crystal & symmetry & method & remark & result \\
\hline
GaPdTb & Pnma & r2SCAN & - & elastic constant (C11) 130 GPa; elastic constant (C12) 66.3 GPa; elastic constant (C13) 81.4 GPa; elastic constant (C22) 172 GPa; elastic constant (C23) 96.9 GPa; elastic constant (C33) 153 GPa \\
TiZrSc₂P₄ & P2/m & r2SCAN & - & elastic constant (C46) 29.1 GPa \\
InCo₂La₂ & Cmmm & r2SCAN & - & elastic constant (C11) 96.1 GPa; elastic constant (C12) 37.3 GPa; elastic constant (C13) 51.0 GPa; elastic constant (C22) 70.9 GPa; elastic constant (C23) 46.3 GPa; elastic constant (C33) 96.8 GPa \\
Ba2Sb2O7 & Imma & r2SCAN & - & elastic constant (C44) 85.4 GPa; elastic constant (C55) 61.5 GPa; elastic constant (C66) 94.7 GPa \\
TaPd5Al4 & P4/mmm & r2SCAN & - & elastic constant (C11) 228 GPa; elastic constant (C12) 153 GPa; elastic constant (C13) 166 GPa; elastic constant (C33) 215 GPa; elastic constant (C44) 103 GPa; elastic constant (C66) 81.4 GPa \\
In₄AuPdBa₂ & Amm2 & r2SCAN & - & elastic constant (C11) 77.4 GPa; elastic constant (C12) 42.9 GPa; elastic constant (C13) 26.2 GPa; elastic constant (C22) 83.9 GPa; elastic constant (C23) 35.6 GPa; elastic constant (C33) 53.1 GPa \\
C₄H₅N₃S & P1̄ & r2SCAN+rVV10 & - & elastic constant (C44) 1.1 GPa; elastic constant (C55) 5.2 GPa; elastic constant (C66) 11.8 GPa; elastic constant (C14) 1.5 GPa; elastic constant (C15) 1.7 GPa; elastic constant (C16) -0.4 GPa \\
SnIn₂Se₄ & P4̄2m & r2SCAN+rVV10 & elastically unstable & elastic constant (C11) 33.8 GPa; elastic constant (C12) 35.4 GPa; elastic constant (C13) 20.4 GPa; elastic constant (C33) 37.1 GPa; elastic constant (C44) -33.5 GPa; elastic constant (C66) 20.0 GPa \\
manganese monoboride & I4₁/amd & r2SCAN & - & elastic constant (C11) 468 GPa; elastic constant (C12) 146 GPa; elastic constant (C13) 123 GPa; elastic constant (C33) 532 GPa; elastic constant (C44) 206 GPa; elastic constant (C66) 233 GPa \\
Y4PTe3 & Cmmm & r2SCAN+rVV10 & - & elastic constant (C11) 120 GPa; elastic constant (C12) 27.0 GPa; elastic constant (C13) 66.4 GPa; elastic constant (C22) 155 GPa; elastic constant (C23) 23.1 GPa; elastic constant (C33) 125 GPa \\
CaAu2Sn2 & C2/m & r2SCAN & - & elastic constant (C44) 26.2 GPa; elastic constant (C55) 19.9 GPa; elastic constant (C66) 12.6 GPa; elastic constant (C15) -2.5 GPa; elastic constant (C25) 3.0 GPa; elastic constant (C35) -20.3 GPa \\
Er₂PbS₄ & Pnma & r2SCAN & - & elastic constant (C11) 100 GPa; elastic constant (C12) 31.5 GPa; elastic constant (C13) 29.7 GPa; elastic constant (C22) 125 GPa; elastic constant (C23) 41.2 GPa; elastic constant (C33) 112 GPa \\